Relaxed structures from a DFT study of an O vacancy near the interface of amorphous La2O3 on amorphous SiO2

They can include metastable forms and reference structures, such as a clean host or a free molecule. Learned potentials proposed many of the starting structures, and made any amorphous part.

A reaction's end (H2La36O124Si35), relaxed in r2SCAN:
197
Lattice="11 0 0 0 11 0 0 0 26.0342" pbc="T T T"
Si 1.35 3.925 0.051
La 4.912 10.467 0.07
O 5.726 8.117 0.24
O 0.985 8.242 0.331
La 1.338 0.901 0.47
O 7.41 10.86 0.591
O 9.979 0.445 0.804
La 8.724 3.015 0.761
O 2.724 3.383 0.805
O 0.117 3.314 0.905
La 10.323 6.493 0.874
O 3.024 10.497 1.089
La 2.816 7.035 1.377
O 6.075 3.281 1.524
O 8.784 5.001 2.164
O 5.385 10.553 2.433
O 9.526 8.303 2.532
La 7.249 8.983 2.459
O 0.905 6.126 2.554
O 8.6 2.057 2.829
La 6.468 5.327 2.776
O 1.291 0.936 2.93
O 4.106 5.724 2.908
La 10.049 0.042 3.273
La 2.73 3.812 3.308
La 6.348 1.547 3.399
O 2.755 8.301 3.378
La 3.143 10.625 3.483
O 6.411 7.478 4.005
O 4.032 2.146 4.058
La 9.627 3.911 4.194
La 0.192 7.568 4.194
O 7.933 10.249 4.35
O 6.955 4.054 4.539
O 0.984 3.667 4.831
La 4.026 7.126 4.948
O 0.324 9.835 4.888
O 10.104 1.65 5.03
O 3.583 4.887 5.579
O 9.969 5.798 5.616
O 6.331 1.425 5.72
La 1.245 1.49 5.742
O 1.799 7.328 6.035
O 2.978 10.708 6.032
La 7.477 8.489 6.055
La 5.352 3.47 6.2
La 8.454 0.982 6.46
La 1.422 5.104 6.734
O 5.321 8.146 6.809
La 1.293 9.384 7.06
O 8.718 3.058 7.617
O 7.392 10.26 7.603
O 1.506 2.76 7.676
La 4.894 10.475 7.685
O 10.606 0.165 7.776
La 8.783 5.569 7.795
O 8.911 7.898 7.832
O 6.246 4.907 8.068
O 5.043 1.961 8.287
O 10.895 5.179 8.58
O 2.923 9.466 8.585
O 2.893 5.399 8.801
La 4.812 6.824 9.024
La 10.588 2.716 9.162
La 9.295 9.8 9.197
La 7.004 2.92 9.317
La 3.188 2.951 9.312
O 5.334 9.094 9.76
O 8.858 1.327 10.075
O 8.535 4.518 10.172
La 1.167 6.066 10.392
O 0.201 8.625 10.505
O 2.541 1.164 10.733
O 1.166 3.683 10.678
La 2.776 9.737 10.815
O 6.11 6.516 11.147
O 3.209 7.226 11.112
O 4.155 3.699 11.502
O 8.53 9.805 11.487
O 6.49 2.268 11.622
La 6.37 8.821 11.709
La 7.998 5.315 12.161
La 8.531 1.104 12.273
Si 5.319 3.02 12.441
O 4.706 10.379 12.396
La 1.986 2.555 12.477
O 10.714 6.259 12.592
La 10.351 8.742 12.681
La 4.267 6.021 12.77
O 10.961 1.477 12.87
O 1.619 9.732 12.999
O 5.931 4.287 13.239
O 1.953 4.996 13.228
O 4.445 1.896 13.318
O 8.849 3.364 13.278
O 8.23 7.573 13.372
Si 4.486 0.277 13.721
Si 0.6 5.655 13.812
O 5.719 7.61 13.91
O 9.741 10.645 14.13
Si 2.349 10.309 14.316
Si 10.771 0.845 14.367
O 5.883 0.16 14.62
Si 7.172 7.703 14.601
Si 9.495 3.521 14.737
O 10.707 4.625 14.716
O 1.022 6.943 14.802
O 1.25 0.393 14.983
O 10.127 2.096 15.247
O 2.644 8.999 15.283
O 3.543 6.393 15.401
O 7.366 9.121 15.393
O 8.293 4.032 15.739
O 7.495 6.546 15.704
Si 2.288 7.471 15.666
Si 6.636 10.466 15.881
O 3.503 1.603 15.953
H 2.6 1.359 16.195
O 5.645 4.796 16.225
Si 7.264 5.112 16.384
O 7.73 0.478 16.547
Si 4.249 5.501 16.616
H 3.95 1.813 16.779
O 5.507 10.135 16.991
O 3.109 4.437 17.07
O 2.094 7.462 17.282
O 1 2.88 17.727
O 4.494 6.554 17.827
Si 8.265 1.147 17.917
O 9.878 1.346 18.001
O 7.601 5.15 17.983
O 7.543 2.573 18.185
Si 2.371 3.584 18.224
Si 3.291 7.503 18.39
Si 5.177 9.872 18.539
O 3.844 8.983 18.642
O 3.438 2.437 18.658
Si 10.743 2.528 18.705
O 9.756 3.806 18.889
Si 8.133 3.917 18.887
O 7.878 0.253 19.188
O 6.446 9.119 19.247
O 4.862 0.291 19.267
O 1.892 4.49 19.482
Si 3.788 1.352 19.816
O 2.762 6.922 19.776
Si 7.614 9.933 20.037
O 0.324 2.12 20.168
O 2.448 0.574 20.264
O 9.041 9.202 20.281
O 7.614 4.039 20.411
Si 2.487 5.543 20.553
O 4.417 2.21 21.036
Si 1.101 1.014 21.071
O 3.871 4.874 21.055
O 0.317 8.182 21.223
O 0.085 10.777 21.171
Si 10.268 9.404 21.347
O 6.941 10.361 21.439
O 1.507 5.936 21.787
Si 4.395 3.593 21.876
Si 7.447 3.821 21.997
O 2.866 8.111 22.215
Si 1.346 7.495 22.272
O 5.874 3.911 22.403
O 1.619 1.594 22.492
O 7.979 2.353 22.473
O 8.178 5 22.802
O 9.582 9.438 22.796
Si 6.322 10.156 22.886
O 4.773 9.711 22.975
O 3.46 3.402 23.183
Si 3.89 8.414 23.413
O 6.344 0.576 23.668
O 7.173 9.055 23.708
Si 2.435 2.23 23.753
O 4.916 7.234 23.795
O 0.849 7.803 23.773
Si 7.554 1.668 23.894
O 8.988 7.147 24.004
Si 8.749 8.724 23.952
Si 8.318 5.683 24.263
O 8.799 0.856 24.557
O 1.329 3.003 24.672
O 0.961 10.386 24.735
O 3.364 1.368 24.753
O 3.074 8.756 24.788
O 7.02 2.76 24.919
Si 1.365 8.879 24.946
O 6.865 5.959 24.968
O 9.231 4.916 25.299
Si 5.53 6.851 25.277
O 9.158 9.314 25.398
La 4.869 3.519 25.686
O 1.359 5.499 25.894
Si 8.839 10.852 25.884
O 4.539 5.801 25.993

A reaction's end (H2La36O124Si35), relaxed in r2SCAN:
197
Lattice="11 0 0 0 11 0 0 0 26.0342" pbc="T T T"
O 4.599 5.78 0.027
Si 1.365 3.903 0.051
La 4.896 10.464 0.075
O 5.737 8.118 0.264
O 0.942 8.202 0.331
La 1.331 0.88 0.475
O 7.413 10.827 0.565
O 9.975 0.438 0.812
La 8.711 2.998 0.758
O 2.728 3.356 0.819
O 0.116 3.302 0.89
La 10.315 6.451 0.887
O 3.007 10.466 1.099
La 2.804 7.026 1.385
O 6.088 3.264 1.52
O 8.763 4.982 2.162
O 5.371 10.562 2.431
O 9.499 8.287 2.544
La 7.231 8.98 2.458
O 0.89 6.107 2.569
O 8.586 2.046 2.829
La 6.432 5.327 2.761
O 1.279 0.932 2.93
O 4.072 5.708 2.926
La 10.028 0.038 3.281
La 2.684 3.798 3.317
La 6.332 1.543 3.412
O 2.716 8.292 3.385
La 3.119 10.619 3.494
O 6.353 7.487 4.014
O 4.018 2.155 4.068
La 9.587 3.897 4.21
La 0.166 7.569 4.202
O 7.892 10.265 4.347
O 6.921 4.062 4.53
O 0.946 3.641 4.85
O 0.309 9.836 4.892
O 10.068 1.637 5.039
La 3.972 7.114 4.961
O 3.527 4.881 5.592
O 9.974 5.777 5.624
O 6.301 1.437 5.735
La 1.2 1.481 5.778
O 2.951 10.695 6.037
O 1.766 7.329 6.062
La 7.352 8.528 6.062
La 5.305 3.472 6.188
La 8.422 0.971 6.476
La 1.371 5.101 6.742
O 5.201 8.159 6.869
La 1.25 9.389 7.083
O 8.671 3.076 7.574
O 7.292 10.279 7.633
O 10.544 0.117 7.738
O 1.454 2.762 7.712
La 4.797 10.531 7.725
La 8.74 5.576 7.77
O 8.79 7.895 7.77
O 6.194 4.918 8.074
O 4.964 1.99 8.287
O 10.852 5.202 8.589
O 2.761 9.722 8.702
O 2.849 5.42 8.832
La 4.761 6.823 9.041
La 10.518 2.767 9.181
La 9.22 9.764 9.171
La 6.959 2.919 9.279
La 3.133 2.99 9.35
O 5.157 9.191 9.853
O 8.8 1.332 10.033
O 8.521 4.488 10.134
La 1.094 6.102 10.418
O 10.95 8.433 10.435
O 1.094 3.672 10.708
O 2.578 1.217 10.806
La 2.832 9.837 10.924
O 6.083 6.554 11.114
O 3.173 7.271 11.103
O 8.415 9.809 11.431
O 6.454 2.358 11.613
O 4.101 3.745 11.583
La 6.321 8.825 11.729
La 7.999 5.308 12.125
La 8.469 1.105 12.243
La 1.93 2.569 12.527
Si 5.333 3.139 12.467
O 10.618 6.202 12.646
La 10.201 8.677 12.637
O 4.828 10.501 12.623
La 4.203 6.08 12.762
O 10.938 1.39 12.923
O 1.411 9.368 13.014
O 5.961 4.421 13.215
O 1.926 5.036 13.195
H 2.572 0.268 13.262
O 8.831 3.344 13.251
O 8.131 7.545 13.353
O 4.589 2.053 13.501
Si 0.558 5.612 13.833
Si 4.879 0.488 13.864
O 5.648 7.671 13.945
O 9.483 10.646 14.057
Si 2.07 10.219 14.244
Si 10.604 0.746 14.391
O 6.35 0.392 14.618
Si 7.112 7.689 14.61
Si 9.466 3.462 14.72
O 10.75 4.479 14.695
O 0.95 6.836 14.893
O 3.748 0.092 15.045
O 0.949 0.101 15.079
O 2.593 8.924 15.18
O 9.995 2.014 15.268
O 3.529 6.36 15.365
O 7.388 9.081 15.427
Si 2.256 7.423 15.645
O 8.29 4.036 15.707
O 7.448 6.536 15.704
Si 6.876 10.513 15.899
H 4.149 10.705 15.852
O 5.651 4.739 16.172
Si 7.253 5.089 16.364
Si 4.246 5.435 16.545
O 7.969 0.309 16.771
O 3.123 4.328 16.921
O 5.545 10.325 16.857
O 2.132 7.447 17.271
O 0.997 2.926 17.738
O 4.498 6.445 17.789
O 7.603 5.134 17.962
Si 8.377 1.137 18.093
O 9.978 1.334 18.184
O 7.628 2.568 18.171
Si 2.417 3.565 18.155
Si 3.366 7.483 18.332
O 3.987 8.957 18.448
Si 5.26 9.928 18.411
O 3.44 2.392 18.589
Si 10.809 2.586 18.789
O 9.788 3.843 18.939
Si 8.163 3.93 18.886
O 6.603 9.211 18.994
O 4.886 0.271 19.232
O 7.919 0.389 19.442
O 2.032 4.574 19.371
Si 3.803 1.342 19.761
O 2.898 6.996 19.779
Si 7.646 9.925 20.024
O 2.477 0.554 20.25
O 0.448 2.228 20.243
O 9.084 9.209 20.245
O 7.617 4.05 20.4
Si 2.572 5.59 20.503
O 4.427 2.22 20.974
Si 1.153 1.024 21.08
O 3.913 4.889 21.074
O 0.074 10.833 21.143
O 0.378 8.241 21.203
Si 10.298 9.435 21.323
O 6.81 10.066 21.389
O 1.542 5.97 21.704
Si 4.419 3.576 21.855
Si 7.471 3.827 21.988
Si 1.379 7.509 22.249
O 2.905 8.114 22.248
O 5.899 3.868 22.395
O 1.684 1.521 22.524
O 8.053 2.382 22.473
O 8.168 5.031 22.789
O 9.584 9.437 22.763
Si 6.329 10.079 22.901
O 4.778 9.696 23.141
O 3.494 3.365 23.169
O 6.42 0.557 23.541
Si 3.895 8.371 23.482
O 0.855 7.781 23.75
O 7.207 9.025 23.749
Si 2.481 2.2 23.766
O 4.923 7.184 23.835
Si 7.591 1.657 23.863
Si 8.792 8.713 23.947
O 9.042 7.137 24.008
Si 8.346 5.683 24.259
O 8.825 0.853 24.556
O 1.368 2.98 24.672
O 0.989 10.353 24.738
O 3.412 1.356 24.782
O 7.007 2.711 24.904
O 3.059 8.669 24.851
O 6.912 5.977 24.997
Si 1.351 8.836 24.954
O 9.25 4.882 25.277
Si 5.563 6.837 25.318
O 9.212 9.315 25.383
La 4.876 3.496 25.692
O 1.382 5.479 25.9
Si 8.85 10.839 25.876

A reaction's end (H2La36O124Si35), relaxed in r2SCAN:
197
Lattice="11 0 0 0 11 0 0 0 26.0342" pbc="T T T"
Si 1.342 3.913 0.059
La 4.904 10.456 0.077
O 5.718 8.105 0.247
O 0.976 8.231 0.338
La 1.33 0.889 0.477
O 7.402 10.848 0.598
O 9.971 0.434 0.811
La 8.716 3.004 0.768
O 2.716 3.371 0.813
O 0.108 3.303 0.912
La 10.315 6.482 0.881
O 3.016 10.485 1.096
La 2.808 7.024 1.385
O 6.067 3.27 1.532
O 8.776 4.989 2.171
O 5.377 10.542 2.441
O 9.518 8.291 2.54
La 7.241 8.972 2.466
O 0.897 6.114 2.562
O 8.592 2.045 2.837
La 6.46 5.316 2.783
O 1.283 0.925 2.937
O 4.098 5.713 2.915
La 10.041 0.031 3.28
La 2.722 3.801 3.315
La 6.34 1.536 3.406
O 2.746 8.29 3.386
La 3.135 10.613 3.49
O 6.402 7.467 4.013
O 4.024 2.134 4.065
La 9.619 3.9 4.201
La 0.184 7.557 4.202
O 7.924 10.238 4.358
O 6.947 4.043 4.546
O 0.976 3.656 4.838
O 0.316 9.824 4.896
O 10.096 1.639 5.038
La 4.018 7.114 4.956
O 3.575 4.876 5.586
O 9.961 5.786 5.623
O 6.324 1.415 5.727
La 1.238 1.478 5.748
O 1.791 7.316 6.043
O 2.97 10.695 6.037
La 7.468 8.477 6.063
La 5.344 3.459 6.208
La 8.446 0.97 6.468
La 1.415 5.092 6.741
O 5.312 8.133 6.818
La 1.285 9.374 7.067
O 8.71 3.046 7.625
O 7.383 10.248 7.611
O 1.499 2.748 7.682
La 4.886 10.463 7.692
O 10.598 0.154 7.783
La 8.775 5.556 7.803
O 8.902 7.885 7.841
O 6.238 4.895 8.076
O 5.035 1.949 8.295
O 10.887 5.166 8.587
O 2.913 9.462 8.593
O 2.885 5.386 8.808
La 4.805 6.81 9.032
La 10.58 2.703 9.168
La 9.287 9.787 9.205
La 3.18 2.938 9.32
La 6.997 2.907 9.325
O 5.323 9.081 9.768
O 8.85 1.315 10.083
O 8.527 4.506 10.18
La 1.159 6.053 10.4
O 0.193 8.612 10.512
O 2.533 1.152 10.741
O 1.158 3.671 10.685
La 2.769 9.725 10.823
O 3.201 7.213 11.119
O 6.102 6.504 11.155
O 4.148 3.686 11.51
O 8.522 9.793 11.494
O 6.482 2.255 11.631
La 6.361 8.81 11.717
La 7.991 5.303 12.169
La 8.524 1.091 12.282
Si 5.311 3.008 12.449
O 4.699 10.368 12.404
La 1.978 2.543 12.484
O 10.706 6.246 12.6
La 10.343 8.729 12.689
La 4.259 6.008 12.777
O 10.953 1.464 12.878
O 1.611 9.719 13.007
O 5.923 4.274 13.246
O 1.945 4.984 13.236
O 4.437 1.885 13.327
O 8.842 3.352 13.286
O 8.223 7.561 13.379
Si 4.479 0.265 13.729
Si 0.592 5.642 13.82
O 5.711 7.599 13.917
O 9.734 10.632 14.138
Si 2.341 10.296 14.324
Si 10.764 0.832 14.375
O 5.876 0.147 14.627
Si 7.164 7.691 14.609
Si 9.488 3.508 14.745
O 10.7 4.613 14.724
O 1.014 6.931 14.81
O 1.242 0.381 14.991
O 10.119 2.084 15.255
O 2.636 8.987 15.291
O 3.536 6.381 15.409
O 7.359 9.108 15.401
O 8.286 4.019 15.747
O 7.487 6.533 15.711
Si 2.281 7.459 15.674
Si 6.629 10.454 15.889
O 3.504 1.577 15.969
H 2.598 1.343 16.208
O 5.638 4.784 16.233
Si 7.256 5.099 16.392
O 7.722 0.466 16.554
Si 4.241 5.488 16.624
H 3.947 1.793 16.796
O 5.5 10.123 16.999
O 3.101 4.423 17.076
O 2.086 7.449 17.289
O 0.993 2.868 17.734
O 4.486 6.541 17.835
Si 8.257 1.135 17.924
O 9.87 1.334 18.008
O 7.594 5.138 17.991
O 7.535 2.561 18.192
Si 2.363 3.572 18.231
Si 3.283 7.491 18.397
Si 5.169 9.86 18.546
O 3.836 8.971 18.649
O 3.429 2.425 18.666
Si 10.735 2.515 18.713
O 9.748 3.793 18.897
Si 8.125 3.905 18.894
O 7.869 0.241 19.195
O 4.854 0.279 19.273
O 6.438 9.107 19.255
O 1.885 4.478 19.489
Si 3.78 1.34 19.824
O 2.754 6.91 19.783
Si 7.606 9.921 20.044
O 0.317 2.107 20.175
O 2.441 0.561 20.273
O 9.033 9.19 20.289
O 7.605 4.027 20.419
Si 2.479 5.531 20.56
O 4.41 2.198 21.043
Si 1.094 1.001 21.078
O 3.864 4.862 21.063
O 0.308 8.17 21.23
O 0.077 10.764 21.178
Si 10.259 9.392 21.355
O 6.933 10.35 21.447
O 1.499 5.924 21.794
Si 4.387 3.581 21.883
Si 7.439 3.809 22.004
O 2.857 8.1 22.223
Si 1.337 7.483 22.28
O 5.866 3.899 22.411
O 1.611 1.582 22.499
O 7.971 2.341 22.481
O 8.17 4.988 22.81
O 9.574 9.427 22.804
Si 6.313 10.144 22.894
O 4.765 9.7 22.983
O 3.452 3.39 23.191
Si 3.881 8.403 23.42
O 6.336 0.564 23.676
O 7.165 9.044 23.716
Si 2.427 2.218 23.76
O 4.908 7.222 23.802
O 0.841 7.791 23.781
Si 7.546 1.657 23.902
O 8.979 7.135 24.011
Si 8.741 8.712 23.96
Si 8.309 5.671 24.27
O 8.791 0.844 24.565
O 1.321 2.991 24.68
O 0.953 10.375 24.742
O 3.356 1.356 24.761
O 3.065 8.744 24.795
O 7.012 2.749 24.927
O 6.856 5.947 24.975
Si 1.356 8.868 24.953
O 9.223 4.905 25.307
Si 5.521 6.84 25.285
O 9.15 9.302 25.406
La 4.861 3.507 25.693
O 1.351 5.488 25.901
Si 8.831 10.84 25.891
O 4.53 5.789 25.999

A reaction's end (H2La36O124Si35), relaxed in r2SCAN:
197
Lattice="11 0 0 0 11 0 0 0 26.0342" pbc="T T T"
Si 1.355 3.924 0.066
La 4.904 10.469 0.054
O 5.726 8.119 0.253
O 0.963 8.232 0.329
La 1.333 0.89 0.458
O 7.404 10.857 0.578
O 9.969 0.455 0.799
La 8.72 3.01 0.754
O 2.728 3.379 0.819
O 0.116 3.316 0.916
La 10.319 6.487 0.874
O 3.02 10.483 1.085
La 2.809 7.054 1.378
O 6.062 3.287 1.522
O 8.777 5.003 2.16
O 5.381 10.571 2.428
O 9.519 8.316 2.541
La 7.243 8.998 2.457
O 0.899 6.135 2.563
O 8.59 2.06 2.831
La 6.457 5.34 2.758
O 1.281 0.924 2.926
O 4.099 5.745 2.919
La 10.041 0.05 3.271
La 2.729 3.833 3.304
La 6.333 1.568 3.394
O 2.741 8.313 3.386
La 3.146 10.633 3.474
O 6.406 7.49 4.004
O 4.007 2.151 4.064
La 9.623 3.925 4.184
La 0.186 7.582 4.196
O 7.927 10.258 4.36
O 6.939 4.064 4.527
O 0.98 3.685 4.824
O 0.303 9.847 4.908
O 10.105 1.667 5.03
La 4.023 7.14 4.951
O 3.581 4.904 5.59
O 9.957 5.805 5.619
O 6.319 1.438 5.719
La 1.255 1.505 5.718
O 1.79 7.343 6.044
O 2.975 10.713 6.037
La 7.485 8.492 6.051
La 5.354 3.489 6.205
La 8.442 0.993 6.446
La 1.415 5.115 6.729
O 5.33 8.155 6.813
La 1.29 9.401 7.064
O 8.7 3.059 7.633
O 7.398 10.27 7.6
O 1.516 2.766 7.662
La 4.898 10.483 7.682
O 10.597 0.2 7.806
La 8.778 5.576 7.805
O 8.914 7.907 7.845
O 6.236 4.917 8.077
O 5.049 1.968 8.296
O 10.89 5.177 8.578
O 2.937 9.442 8.582
O 2.889 5.407 8.809
La 4.807 6.845 9.021
La 10.589 2.692 9.136
La 9.284 9.818 9.199
La 6.998 2.931 9.34
La 3.191 2.963 9.302
O 5.35 9.109 9.763
O 8.848 1.345 10.096
O 8.512 4.546 10.182
La 1.166 6.065 10.387
O 0.229 8.663 10.521
O 2.534 1.17 10.716
O 1.157 3.685 10.664
La 2.755 9.74 10.808
O 3.206 7.239 11.115
O 6.104 6.534 11.153
O 4.147 3.686 11.518
O 8.537 9.814 11.496
O 6.461 2.235 11.656
La 6.372 8.834 11.711
La 8.002 5.336 12.174
La 8.527 1.11 12.289
O 4.692 10.404 12.399
La 1.967 2.561 12.452
Si 5.31 3.024 12.466
O 10.725 6.279 12.594
La 10.364 8.759 12.688
La 4.27 6.035 12.767
O 10.961 1.463 12.865
O 1.654 9.772 13.021
O 5.933 4.298 13.239
O 1.96 5.003 13.215
O 8.862 3.376 13.27
O 4.426 1.927 13.398
O 8.236 7.591 13.372
Si 4.516 0.291 13.725
Si 0.613 5.665 13.808
O 5.724 7.624 13.909
O 9.764 10.637 14.157
Si 10.779 0.853 14.37
Si 2.368 10.329 14.351
O 5.918 0.187 14.61
Si 7.178 7.714 14.603
Si 9.507 3.532 14.731
O 10.722 4.632 14.707
O 1.044 6.948 14.803
O 1.269 0.428 14.995
O 10.129 2.104 15.236
O 2.643 9.009 15.307
O 3.562 6.394 15.413
O 7.369 9.131 15.395
O 8.309 4.044 15.731
O 7.507 6.555 15.7
Si 2.308 7.468 15.676
Si 6.637 10.473 15.888
O 5.671 4.795 16.212
Si 7.284 5.12 16.387
O 7.718 0.464 16.59
Si 4.254 5.454 16.607
H 1.449 0.281 16.907
O 5.457 10.142 16.942
O 3.129 4.349 16.984
O 2.108 7.464 17.292
O 0.97 2.918 17.676
O 1.767 0.057 17.792
H 1.767 10.096 17.821
Si 8.259 1.159 17.947
O 4.473 6.466 17.856
O 9.87 1.346 17.991
O 7.635 5.161 17.981
O 7.541 2.591 18.183
Si 2.372 3.545 18.177
Si 3.309 7.463 18.405
Si 5.181 9.875 18.504
O 3.885 8.935 18.632
O 3.396 2.4 18.655
Si 10.764 2.509 18.69
O 9.766 3.78 18.922
Si 8.149 3.922 18.895
O 7.886 0.302 19.25
O 6.493 9.138 19.154
O 4.874 0.268 19.261
O 1.92 4.515 19.406
Si 3.79 1.33 19.797
O 2.759 6.932 19.797
Si 7.619 9.933 20.019
O 0.397 2.101 20.131
O 9.05 9.207 20.262
O 2.526 0.537 20.405
O 7.611 4.061 20.412
Si 2.477 5.527 20.531
O 4.469 2.219 20.985
Si 1.126 0.999 21.078
O 3.853 4.862 21.055
O 0.323 8.184 21.215
O 0.084 10.78 21.172
Si 10.271 9.406 21.336
O 6.899 10.275 21.421
O 1.485 5.917 21.762
Si 4.401 3.576 21.852
Si 7.439 3.832 21.994
O 2.868 8.078 22.23
Si 1.341 7.475 22.262
O 5.868 3.925 22.404
O 1.561 1.607 22.521
O 7.975 2.364 22.469
O 8.17 5.008 22.809
O 9.572 9.424 22.781
Si 6.313 10.128 22.885
O 4.764 9.694 23.021
O 3.47 3.367 23.164
Si 3.883 8.386 23.431
O 6.351 0.564 23.636
O 7.172 9.044 23.722
Si 2.425 2.226 23.751
O 4.916 7.211 23.814
O 0.839 7.783 23.765
Si 7.548 1.664 23.88
O 8.993 7.143 24.026
Si 8.752 8.719 23.951
Si 8.319 5.679 24.272
O 8.797 0.859 24.548
O 1.341 3.017 24.685
O 0.96 10.369 24.732
O 3.348 1.359 24.759
O 3.06 8.72 24.804
O 7.004 2.741 24.919
Si 1.351 8.859 24.939
O 6.873 5.955 24.994
O 9.235 4.902 25.299
Si 5.535 6.846 25.298
O 9.167 9.32 25.392
La 4.86 3.518 25.672
O 1.368 5.5 25.915
Si 8.835 10.855 25.873
O 4.55 5.798 26.025

A reaction's end (H2La36O124Si35), relaxed in r2SCAN:
197
Lattice="11 0 0 0 11 0 0 0 26.0342" pbc="T T T"
O 4.565 5.758 0.004
Si 1.37 3.91 0.056
La 4.908 10.437 0.087
O 5.73 8.079 0.284
O 0.928 8.208 0.374
La 1.347 0.886 0.474
O 7.417 10.841 0.586
O 9.976 0.461 0.798
La 8.725 2.994 0.772
O 2.735 3.359 0.818
O 0.121 3.326 0.905
La 10.33 6.425 0.902
O 3.016 10.455 1.091
La 2.821 7.027 1.374
O 6.105 3.257 1.518
O 8.785 4.969 2.186
O 5.385 10.548 2.443
La 7.265 8.977 2.47
O 0.927 6.079 2.581
O 9.525 8.271 2.563
O 8.594 2.034 2.844
La 6.453 5.322 2.755
O 1.303 0.955 2.912
O 4.101 5.718 2.913
La 10.065 0.039 3.268
La 2.686 3.824 3.308
La 6.342 1.545 3.401
O 2.739 8.284 3.374
La 3.12 10.602 3.487
O 6.401 7.489 4.021
O 4.061 2.224 4.103
La 0.207 7.551 4.196
La 9.592 3.888 4.252
O 7.943 10.244 4.379
O 6.932 4.047 4.511
O 0.403 9.849 4.846
O 0.98 3.64 4.881
La 4.035 7.147 4.945
O 10.112 1.618 5.015
O 3.58 4.923 5.573
O 10.021 5.809 5.599
O 6.342 1.435 5.738
La 1.234 1.48 5.787
O 3.059 10.641 5.958
La 5.299 3.461 6.144
O 1.843 7.329 6.068
La 7.423 8.528 6.073
La 8.458 0.989 6.457
La 1.484 5.096 6.757
O 5.263 8.164 6.886
La 1.334 9.407 7.001
O 8.803 3.168 7.432
O 10.682 0.246 7.649
O 7.386 10.266 7.643
O 1.562 2.763 7.711
La 8.865 5.646 7.741
O 9.029 7.976 7.709
La 4.85 10.527 7.732
O 6.303 4.992 8.002
O 5.023 2.02 8.284
O 10.969 5.231 8.59
O 2.731 10.023 8.643
O 2.936 5.317 8.865
La 4.827 6.743 9.026
La 10.58 2.783 9.088
La 7.042 3.013 9.141
La 9.41 9.839 9.092
La 3.174 2.857 9.428
O 8.838 1.324 9.842
O 5.076 9.147 9.837
O 8.655 4.541 10.052
La 1.19 5.934 10.484
O 0.319 8.695 10.544
O 1.131 3.552 10.734
La 2.594 9.699 10.828
O 2.724 1.13 11.018
O 6.129 6.548 11.05
O 3.125 7.248 11.11
O 8.623 9.689 11.274
O 6.631 2.899 11.472
O 4.089 3.898 11.565
La 6.45 8.867 11.579
La 8.496 1.198 12.087
La 7.985 5.289 12.054
O 6.387 0.193 12.289
Si 5.383 3.349 12.388
La 2.044 2.505 12.655
O 10.641 6.26 12.651
La 10.249 8.761 12.655
La 4.189 6.182 12.816
O 1.486 9.793 13.14
O 0.07 1.449 13.196
O 8.838 3.362 13.232
O 1.908 5.043 13.229
H 4.279 10.501 13.223
O 4.753 2.076 13.255
O 5.896 4.579 13.298
Si 5.313 0.544 13.415
O 8.147 7.59 13.351
O 5.631 7.85 13.796
Si 0.535 5.625 13.853
O 9.277 10.78 13.903
Si 10.394 0.769 14.508
Si 7.065 7.793 14.55
Si 1.782 10.25 14.638
O 2.814 0.556 14.712
Si 9.398 3.512 14.728
O 10.705 4.509 14.719
O 6.033 0.498 14.867
O 0.932 6.865 14.913
O 9.798 2.056 15.364
O 2.449 8.977 15.42
O 7.306 9.184 15.363
O 0.443 10.834 15.378
O 3.501 6.433 15.455
H 3.02 0.855 15.604
O 8.207 4.167 15.639
O 7.258 6.637 15.686
Si 2.184 7.423 15.771
Si 6.677 10.521 15.977
O 5.576 4.763 16.234
Si 7.171 5.177 16.351
Si 4.182 5.457 16.627
O 7.813 0.303 16.827
O 5.421 10.168 16.946
O 3.038 4.353 16.965
O 2.04 7.379 17.388
O 0.957 2.874 17.764
O 7.58 5.183 17.941
O 4.42 6.428 17.902
Si 8.274 1.148 18.111
O 9.883 1.325 18.195
O 7.563 2.602 18.169
Si 2.356 3.553 18.198
Si 3.277 7.452 18.452
Si 5.172 9.87 18.501
O 3.413 2.393 18.595
O 3.884 8.919 18.627
Si 10.735 2.564 18.794
O 9.748 3.853 18.903
Si 8.123 3.965 18.862
O 6.526 9.184 19.108
O 4.828 0.253 19.278
O 1.949 4.521 19.439
O 7.831 0.412 19.475
Si 3.758 1.341 19.779
O 2.773 6.951 19.874
Si 7.594 9.946 20.069
O 2.411 0.58 20.248
O 0.346 2.211 20.263
O 9.042 9.237 20.267
O 7.603 4.077 20.392
Si 2.475 5.539 20.581
O 4.384 2.215 20.992
Si 1.096 1.03 21.098
O 3.843 4.871 21.116
O 0.316 8.215 21.249
O 0.051 10.815 21.191
Si 10.252 9.428 21.354
O 6.805 10.113 21.459
O 1.46 5.928 21.792
Si 4.394 3.567 21.875
Si 7.454 3.823 21.976
Si 1.318 7.486 22.299
O 2.848 8.087 22.287
O 5.88 3.88 22.38
O 1.652 1.545 22.527
O 8.005 2.36 22.453
O 8.167 5.002 22.8
O 9.528 9.434 22.788
Si 6.284 10.099 22.951
O 3.498 3.349 23.207
O 4.731 9.696 23.157
Si 3.86 8.36 23.5
O 6.36 0.576 23.606
Si 2.462 2.194 23.778
O 4.911 7.189 23.839
O 0.801 7.774 23.8
O 7.158 9.051 23.814
Si 7.568 1.66 23.866
O 8.979 7.137 24.017
Si 8.745 8.715 23.978
Si 8.323 5.666 24.268
O 8.801 0.837 24.541
O 1.354 2.982 24.683
O 3.381 1.335 24.792
O 0.974 10.347 24.757
O 7.03 2.74 24.903
O 3.032 8.641 24.878
O 6.877 5.931 24.995
Si 1.326 8.831 24.988
O 9.242 4.89 25.293
Si 5.543 6.815 25.317
O 9.196 9.311 25.408
La 4.885 3.484 25.689
O 1.39 5.485 25.896
Si 8.845 10.847 25.878
